Simulation summary

Task: estimate the MS-B86bl result for Mg1 Mn4 Nb1 (space group #216) (remark: doubtful).
Answer: E_f 0.1 eV per atom

Q: What does DFT (PBEsol) give for Ag2CuIn (space group F-43m)?
A: The E_f is 0.0 eV per atom.

Task: estimate the DFT (PBEsol) result for Bi3 Cd3 Ga3 S2 Se1 (space group #8).
Answer: E_f -0.3 eV per atom

Task: estimate the mBEEF result for yttrium digermanate (Y2Ge2O7) (space group #12).
Answer: E_f -2.9 eV per atom

Q: What does HSE06+D3(BJ) give for Ca2 Cu1 Zn1 (space group #160)?
A: The E_f is 0.0 eV per atom.

Q: What does DFT (LDA) give for KPtO6I (space group P312)?
A: The E_f is -1.1 eV per atom.

Q: What does DFT (PBEsol) give for YAgO2 (space group P63/mmc)?
A: The E_f is -2.3 eV per atom.

Q: What does BEEF-vdW give for Ag4 Al1 (space group #71)?
A: The E_f is 0.0 eV per atom.

Task: estimate the WC result for As1 Ga1 In5 N1 P4 (space group #146) (remark: doubtful: it includes the strain energy of another functional's geometry).
Answer: E_f -0.2 eV per atom

Task: estimate the vdW-DF3-opt2 result for Ga1 Mg2 (space group #129).
Answer: E_f -0.1 eV per atom
Experimentally, Ga1 Mg2 (P-62c) has a formation enthalpy of -35.1 kJ/mol (referred to solid Mg and solid Ga).

Task: estimate the hybrid DFT (HSE06) result for TiNbMoAl (space group P4mm).
Answer: E_f -0.3 eV per atom

Task: estimate the DFT (r2SCAN) result for Lu2Si2Se7 (space group C2/m).
Answer: E_f -1.0 eV per atom

Q: What does MACE-MPA-0 (machine-learned potential) give for La1 O6 Pt1 Sb1 (space group #149)?
A: The E_f is -1.9 eV per atom.

Task: estimate the AM05 result for Mo1 Nb2 Zn1 (space group #123).
Answer: E_f -0.1 eV per atom

Q: What does PET-OMat-S (machine-learned potential) give for Ti2Nb2Ru (space group R-3m)?
A: The E_f is -0.2 eV per atom.

Q: What does DFT (r2SCAN) give for CuAlTe2 (space group P-4m2)?
A: The E_f is -0.4 eV per atom.